According to MACE-MPA-0 (machine-learned potential), Nb5Mn [No. 123] has a lowest optical phonon at the zone centre (negative if imaginary) of 68.16 cm⁻¹.
At the PET-OMat-S (machine-learned potential) level, ScPdGa [P-62m] shows a lowest optical phonon at the zone centre (negative if imaginary) of 96.43 cm⁻¹.
At the DFT-PBEsol level, CaMgCu [No. 57] shows a lowest optical phonon at the zone centre (negative if imaginary) of 39.23 cm⁻¹.
At the DFT-r2SCAN level, Pd3NiZn2 [No. 65] (remark: doubtful) shows a lowest optical phonon at the zone centre (negative if imaginary) of -264.1 cm⁻¹.
According to DFT-PBEsol, FeIr4Rh3 [No. 12] has a lowest optical phonon at the zone centre (negative if imaginary) of 84.40 cm⁻¹.
At the SevenNet-0+D3(BJ) (machine-learned potential) level, Sb6Se2Te7 [No. 8] shows a lowest optical phonon at the zone centre (negative if imaginary) of 31.46 cm⁻¹.
At the DFT-PBEsol level, LiNbFeSn [No. 216] shows a lowest optical phonon at the zone centre (negative if imaginary) of 196.8 cm⁻¹.
According to DFT-PBEsol, Ti3MoIr [No. 63] has a lowest optical phonon at the zone centre (negative if imaginary) of 101.2 cm⁻¹.
At the DFT-r2SCAN level, MnCo4Pd [No. 10] shows a lowest optical phonon at the zone centre (negative if imaginary) of 64.38 cm⁻¹.
At the SevenNet-l3i5 (machine-learned potential) level, MoCoGe [Pnma] shows a lowest optical phonon at the zone centre (negative if imaginary) of 85.87 cm⁻¹.
At the DFT-PBEsol level, MgHf4InN2 [No. 187] shows a lowest optical phonon at the zone centre (negative if imaginary) of 44.86 cm⁻¹.
At the DFT-PBEsol level, Na3VBr6 [No. 5] shows a lowest optical phonon at the zone centre (negative if imaginary) of 37.17 cm⁻¹.
According to PET-OMat-S (machine-learned potential), Sc3Rh2 [P-3m1] has a lowest optical phonon at the zone centre (negative if imaginary) of 125.2 cm⁻¹.
At the DFT-PBEsol level, LaIrRhSnP [No. 129] shows a lowest optical phonon at the zone centre (negative if imaginary) of 66.99 cm⁻¹.
According to DFT-PBEsol, ordered BeSn0.5Ge0.5P2 [No. 82] has a lowest optical phonon at the zone centre (negative if imaginary) of 111.3 cm⁻¹.
At the PET-OMat-S (machine-learned potential) level, WCr5 [No. 12] shows a lowest optical phonon at the zone centre (negative if imaginary) of 153.9 cm⁻¹.